Calculated properties

Within DFT-HSE06, the Ti-Co-Pt compound TiCo2Pt [P4/mmm] ((001) biaxial strain, ε = -2.25%) (remark: doubtful) is found to have an average DOS within approximately ±0.2 eV of the Fermi level of 0.244 states/eV per atom, a spin polarization ratio near the Fermi energy of -64.99 % and a largest local magnetic moment (spin contribution) of 1.656 μ_B. cesium rhenium chloride (CsReCl6) [R-3] was studied in r2SCAN+SOC, where its average DOS within approximately ±0.2 eV of the Fermi level equals 0.421 states/eV per atom, its largest local magnetic moment (spin contribution) equals 1.587 μ_B and its max. abs. orbital moment on a single atom equals 0.345 μ_B. Within DFT (LDA), the Y-Au-Sn compound YAuSn [P63mc] is found to have an average DOS within approximately ±0.2 eV of the Fermi level of 0.191 states/eV per atom. Within DFT-r2SCAN, Sc3C [R-3m] is found to have an average DOS within approximately ±0.2 eV of the Fermi level of 1.247 states/eV per atom, an average v_F of 1.550 10⁵ m/s, a direction-averaged Drude plasma frequency of 2.436 eV, an intraband plasma frequency ω_p (E ∥ ab) of 2.627 eV, a Drude plasma energy ħω_p along the c axis of 2.000 eV and an orientationally averaged ρλ figure of merit of 15.09 10⁻¹⁶ Ω m². Within DFT-PBEsol, cubic Laves phase NbCo2 is found to have an average DOS within approximately ±0.2 eV of the Fermi level of 1.573 states/eV per atom. Within WC, the Ru-Al compound RuAl4 [P-6m2] (using the AgAl4 cell parameters) is found to have an average DOS within approximately ±0.2 eV of the Fermi level of 0.530 states/eV per atom. hafnium zirconium nitride (HfZrN) [Pmn21] was studied in r2SCAN+SOC, where its average DOS within approximately ±0.2 eV of the Fermi level equals 0.416 states/eV per atom. Within DFT-PBEsol, the Ta-W-Ti compound TaW2Ti2 [I4/mmm] (using the TaW2Mo2 cell parameters) is found to have an average DOS within approximately ±0.2 eV of the Fermi level of 1.295 states/eV per atom, a direction-averaged Drude plasma frequency of 5.783 eV, an intraband plasma frequency ω_p (E ∥ ab) of 6.377 eV, a Drude plasma energy ħω_p along the c axis of 4.360 eV, an orientationally averaged ρλ figure of merit of 6.241 10⁻¹⁶ Ω m² and a ρλ perpendicular to the c-axis of 5.120 10⁻¹⁶ Ω m². the Sr-Ag-Sn compound SrAg2Sn3 [P6/mmm] was studied in DFT-PBEsol, where its average DOS within approximately ±0.2 eV of the Fermi level equals 0.405 states/eV per atom, its isotropic shear modulus μ (Hill approximation) equals 11.37 GPa, its Hill-averaged Young's modulus equals 31.96 GPa, its C11 equals 64.35 GPa, its C12 equals 48.49 GPa and its C13 equals 42.82 GPa. nickel cobalt silicide (NiCo2Si2) [P3m1] (using the NiCo2Ge2 cell parameters) was studied in DFT-r2SCAN, where its average DOS within approximately ±0.2 eV of the Fermi level equals 0.794 states/eV per atom, its direction-averaged Drude plasma frequency equals 4.041 eV, its intraband plasma frequency ω_p (E ∥ ab) equals 4.411 eV, its Drude plasma energy ħω_p along the c axis equals 3.175 eV, its orientationally averaged ρλ figure of merit equals 11.36 10⁻¹⁶ Ω m² and its ρλ perpendicular to the c-axis equals 9.456 10⁻¹⁶ Ω m². TiTaWAl [Pmmm] was studied in HISS, where its average DOS within approximately ±0.2 eV of the Fermi level equals 0.530 states/eV per atom and its average v_F equals 3.855 10⁵ m/s. Within DFT-r2SCAN, titanium sulfide (Ti2S) [P-3m1] (using the Hf2S cell parameters) is found to have an average DOS within approximately ±0.2 eV of the Fermi level of 0.568 states/eV per atom and an average v_F of 2.200 10⁵ m/s. Within DFT-PBEsol, HfPtZnCu [I-4m2] is found to have an average DOS within approximately ±0.2 eV of the Fermi level of 0.463 states/eV per atom, an average v_F of 4.532 10⁵ m/s, an isotropic shear modulus μ (Hill approximation) of 22.03 GPa, a Hill-averaged Young's modulus of 63.35 GPa, a C11 of 175.8 GPa and a C12 of 174.4 GPa. Within DFT-PBEsol, the Nb-Ti-Al compound NbTiAl [Imma] (using the NbVAl cell parameters) is found to have an average DOS within approximately ±0.2 eV of the Fermi level of 0.871 states/eV per atom, a direction-averaged Drude plasma frequency of 3.997 eV and an orientationally averaged ρλ figure of merit of 10.54 10⁻¹⁶ Ω m². Within AM05, the Hf-Au-Cu compound Hf2Au3Cu [P4mm] is found to have an average DOS within approximately ±0.2 eV of the Fermi level of 0.508 states/eV per atom. Within WC, Lu4CNO2 [I4/mmm] is found to have an average DOS within approximately ±0.2 eV of the Fermi level of 0.165 states/eV per atom.